Calculated properties

- As1 Cu3 S4 (space group #215), B-on-Cu substitution, 1/12 substitution: GGA-PBEsol substitution energy -0.11 eV
- LaAu2Ag2 (space group I4/mmm), (100) surface, 10.0 Å film: r²SCAN+SOC surface energy 1.10 J/m2
- Pd2Ni2Zn3 (space group R-3m), (10-11) surface, 3.5 Å film: r²SCAN+rVV10 surface energy 1.92 J/m2
- Mg2Pb4Se5I (space group P3m1), far pair: r²SCAN+SOC (remark: doubtful: the cells may differ in a second way, such as a distortion that only some of them made, so their differences needn't come from the stated change) interaction energy of the pair (negative for attraction) -0.174 eV
- B6P (space group R-3m): WC (remark: doubtful: it includes the strain energy of another functional's geometry) formation energy -0.29 eV/atom [experiment: formation enthalpy = -129.7 kJ/mol, or -0.19204 eV/atom (298 K, from white phosphorus; uncertainty up to 25 kcal/mol; assumed Debye temperature used, vapour equilibrium)]
- Y4ZnGa3 (space group Pmm2), substitutional Si on the Ga site (Si_Ga) (site 3 of 3), 1 in 12: r²SCAN+SOC (remark: doubtful: it includes the strain energy of another functional's geometry) substitution energy -0.37 eV
- ScTeS (space group Cmcm), I substituting for Te, 1 in 12: GGA-PBEsol substitution energy -0.24 eV
- BaThSb2 (space group R-3m), (11-20) surface, 11.5 Å film: HSE electron affinity 3.28 eV
- Mg6PtIn2 (space group P31m): HSE density of states within about 0.4 eV of the Fermi level 0.315 states/eV per atom
- Na3LiBe4Sb4 (space group I4mm): HSE volume 20.9 Å³/atom
- BaO6Cl2 (space group Fdd2), (010) surface, 13.3 Å film: SCAN+rVV10 ionization potential 7.56 eV
- SrPdSb (space group I4_1md), (100) surface, 6.7 Å film: HSE work function 3.50 eV